Computed values

Within PET-OMat-S+D3(BJ) (machine-learned potential), a S dopant on a Se site in β-InSe (on 1 of 16 sublattice sites) is found to have a substitutional energy of -0.20 eV.
ordered Ba$_{0.5}$Ca$_{0.5}$NbO$_3$ in P4mm was studied in SevenNet-l3i5 (machine-learned potential), where its V/N equals 13.9 A^3/atom.